Computed values

Q: What does r²SCAN+rVV10 give for HfO2 (polar orthorhombic Pca2₁) doped with Sc on 6.25% of the cation sublattice and charge-balanced by vacancies on 1.56% of O sites (coherent with the (001) plane of the polar phase at -2% biaxial strain, in its own most stable orientation, one SQS supercell (Hf30Sc2O63)) (remark: not checked against measurements)?
A: The energy difference from the polar Pca2_1 film, E − E_film(Pca2_1) is -25.8 meV per formula unit.

Task: estimate the HSE06 on r²SCAN+rVV10 geometries result for t-phase Hf0.5Zr0.5O2 (P42/nmc) with 6.25% Mg (cation-site basis) and 3.12% compensating O vacancies (O-site basis) (coherent with the (001) plane of the polar phase at +2% biaxial strain, in its own most stable orientation, one SQS supercell (Hf15Zr15Mg2O62)) (remark: the same calculation in r2SCAN+rVV10 missed its lab check; the tetragonal cell is distorted, and is tetragonal only on average).
Answer: energy difference from the polar Pca2_1 film, E − E_film(Pca2_1) 15.3 meV per formula unit